DFT (PBEsol) run on RuIrO4 [No. 109] finished: formation energy from the elements = -1.01 eV/atom
r2SCAN meta-GGA run on SnGe11Si4 [No. 1] finished: cell parameter a = 3.996 Å, cell length b = 6.924 Å, c-axis length = 13.74 Å
HSE06 hybrid DFT run on Hf5Ti3C8 [No. 1] finished: N(E) within ~0.4 eV of EF = 0.105 states/eV per atom
r2SCAN meta-GGA run on Ru3Rh3Co2 [R-3m], (11-20) surface, 5.3 Å film (remark: doubtful) finished: N(E) within ~0.2 eV of EF = 1.089 states/eV per atom, near-EF spin polarization = -17.90 %, maximum local spin moment = 2.155 Bohr magnetons
DFT (PBEsol) run on KSnH [P21/m], (010) surface, 11.4 Å film finished: specific surface energy = 0.45 J m⁻²
r²SCAN+D3(BJ)+SOC run on HfZrSnS6 [R3], sheet, 1 layer finished: IP = 6.90 eV
HSE06 hybrid DFT run on Co2PtNi2Al5 [No. 123], (110) face, 8.0 Å thick (remark: doubtful: it includes the strain energy of another functional's geometry) finished: specific surface energy = 1.93 J m⁻²
DFT (PBEsol) run on Mg4Au3As [No. 166], Cd atom occupying an Au lattice site (14-fold site), 1/12 substitution finished: N(E) within ~0.4 eV of EF = 0.287 states/eV per atom
DFT (PBEsol) run on MgIrP [Pnma], neutral P-on-Mg antisite, 24-atom cell, from the pure elements finished: defect formation energy = 2.17 eV
rVV10 run on SiBi4Se7 [No. 164], Ge atom occupying a Bi lattice site (site 1 of 2), 1/12 substitution finished: computed energy gap between occupied and unoccupied states = 0.000 eV
DFT (PBEsol) run on Mg2PtAg3O6 [No. 12] finished: volume = 12.4 Å3/atom
DFT (PBEsol) run on Cd2Zn5S6Se [No. 160], neutral Zn vacancy (site 2 of 5), 42-atom supercell, elemental reference states (remark: doubtful) finished: defect formation energy = 3.93 eV
r²SCAN+SOC run on 2H-elemental silver, Hf substitutional, 1/36 substitution finished: N(E) within ~0.4 eV of EF = 0.309 states/eV per atom
r²SCAN+SOC run on Nb3Te [Pm-3n] finished: N(E) within ~0.4 eV of EF = 0.512 states/eV per atom
HSE06 hybrid DFT run on Ba2BiSbO6 [C2/m], (010) surface, 9.0 Å film finished: computed E_gap = 1.71 eV
r2SCAN meta-GGA run on LiIrPb2O6 [No. 146], Ga atom occupying a Pb lattice site (site 2 of 2), 1/8 substitution finished: N(E) within ~0.4 eV of EF = 0.375 states/eV per atom